First-principles data

Formula, Symmetry, System, Functional, Remark, Result
Hf3Ru3BiP2, P-6, -, DFT (LDA), -, "near-Fermi-level density of states (DOS, window half-width ≈ 0.4 eV) 0.475 states/eV per atom"
FeB-type TiSi, Pnma, "(001) surface, 12.4 Å film", PET-OMat-S (machine-learned potential), -, specific surface energy 2.31 J m⁻²
Ga2Al2As3Sb, R3m, "(11-20) surface, 6.2 Å film", DFT (LDA), -, VBM depth below vacuum 5.17 eV
orthorhombic ordered Ge0.375Si0.625, Amm2, "neutral Ge-site vacancy (site 1 of 2), +4.5% biaxial strain in the (001) plane, 32-atom supercell", DFT (PBEsol), -, average outward relaxation of the first-neighbor shell around the defect -0.231 Å; largest atomic shift in the host crystal 0.299 Å
trigonal AlY2InN4 (11-20) surface, P3m1, 7.2 Å thick film, RPBE, doubtful: it includes the strain energy of another functional's geometry, specific surface energy 0.86 J m⁻²
monoclinic PbSnGe2Si2, Cm, -, DFT (PBEsol), -, E_f 0.17 eV atom⁻¹
normal spinel magnesium gallate, -, "neutral O self-interstitial, 28 atoms per supercell, pure elements as reference", PBE+D3(BJ), doubtful: it includes the strain energy of another functional's geometry, formation energy 2.27 eV
monoclinic NbLaBa2O6, C2/m, "Ti substituting for La, 1-in-4 replacement", vdW-DF, doubtful: it includes the strain energy of another functional's geometry, substitution energy 1.16 eV
stishovite (SiO2), P42/mnm, "B substituting for Si, 1 in 8", DFT (PBE), -, substitution energy 4.68 eV
tetragonal NiPd2PtSi2, P-4m2, "Au substituting for Pt, 1-in-4 replacement", DFT (PBEsol), -, a-axis lattice constant 3.992 Å; unit cell dimension c 5.488 Å; average bond length at the dopant site (10 nearest neighbors) 2.675 Å; change in cell volume per atom 0.940 %
tetragonal ordered AlAs0.8Sb0.2, I-4m2, -, MACE-MPA-0 (machine-learned potential), -, E_f -0.41 eV atom⁻¹
HfSnS2Se2, Pm, "sheet, 1 layer", optB88-vdW, -, work function φ 6.22 eV